DFT results

Crystal & Space group & System & Functional & Remark & Work function [eV] \\
\hline
NbNi4 & Imma & (001) surface, 6.1 Å film & LDA & - & 5.11 \\
AgMgPtZr(110) slab & F-43m, #216 & 7.0 Å slab & HSE06 & - & 3.93 \\
AgAs2PdSr(100) slab & P4/nmm, #129 & 4.4 Å slab & HSE06 & - & 3.83 \\
Pd2NiAu & R-3m & (11-20) surface, 6.9 Å film & HSE12s & - & 4.61 \\
B2Ta3 & - & film, in (101) orientation,, ≈9 Å thick, Ta → V substitution at the outermost Ta sites & r2SCAN & - & 4.05 \\
Ba3MnN3 & P63/m & (0001) surface, 5.4 Å film & PBEsol & - & 2.22 \\
LiZrPtGa & F-43m & (110) surface, 4.4 Å film & PBEsol & - & 3.33 \\
In3Pd7(110) slab & C2/m, #12 & 7.8 Å slab & LDA & - & 4.89 \\
Zr3Zn4In2 & C2/m & (001) surface, 14.7 Å film & HSE06 & - & 4.10 \\
ScPtAgZn & F-43m & (110) surface, 11.3 Å film & r2SCAN+rVV10+SOC & - & 4.21 \\
Hf5NiRu4(110) slab & P4/mmm, #123 & 9.0 Å slab & r2SCAN & - & 4.35 \\
Ga3Ge2RuY3(10-10) slab & P-62m, #189 & 17.9 Å slab & r2SCAN & - & 3.12 \\
N2TaW(110) slab & Cmc21, #36 & 12.2 Å slab & LDA & - & 3.77 \\
Zr6PdSe2 & P-62m & (10-10) surface, 19.3 Å film & r2SCAN & - & 3.63 \\
anti-ThCr2Si2-type BiGd2O2(100) slab & - & 5.8 Å slab & PBEsol & doubtful & 2.92 \\
Mo3Si4Zr2(010) slab & P21/c, #14 & 13.4 Å slab & r2SCAN & - & 3.66 \\
CsCl-type zirconium cobalt(110) slab & - & 13.3 Å slab & MVS & not the ground state & 3.90 \\
Cu2PdSc2(100) slab & P4/mbm, #127 & 13.7 Å slab & HSEsol & - & 3.10 \\
Hf2N4NbV(010) slab & Cm, #8 & 6.2 Å slab & optPBE-vdW & - & 3.75 \\
Co3Zn & R-3m & (11-20) surface, 7.5 Å film & HISS & - & 4.39 \\
CoFe4Si & - & film, in (101) orientation,, ~11 Å thick, indexed on the ordered crystal's axes & r2SCAN & - & 4.05 \\
IrRh2Zn3Zr3(10-10) slab & P-62m, #189 & 6.3 Å slab & HSE06 & - & 3.78 \\
CN3Nb3Ti(11-20) slab & R3m, #160 & 7.7 Å slab & optB88-vdW & - & 3.95 \\
BaIn5Ir2(100) slab & Immm, #71 & 10.9 Å slab & PBEsol & - & 3.88 \\
AlCaPt & - & film, in (100) orientation,, ≈7 Å thick, Al → Ga substitution at the outermost Al sites & LDA & - & 4.18 \\
Al4MoTi(001) slab & Imma, #74 & 12.1 Å slab & LDA & - & 4.40 \\
W4Cr5 & I4/mmm & (100) surface, 8.9 Å film & r2SCAN & - & 4.06 \\
Rh8Al & I4/mmm & (110) surface, 17.0 Å film & PBEsol & - & 5.10 \\
AgSn5Sb4 & I4/mmm & (100) surface, 9.0 Å film & HSE06 & - & 4.45 \\
V2WFe & Fm-3m & (110) surface, 10.4 Å film & LDA & - & 5.05 \\
B11 AgTi(101) slab & P4/nmm, #129 & 13.5 Å slab & r2SCAN+SOC & - & 4.11 \\
CoPdV2(110) slab & P4/mmm, #123 & 7.4 Å slab & PBEsol & - & 4.41 \\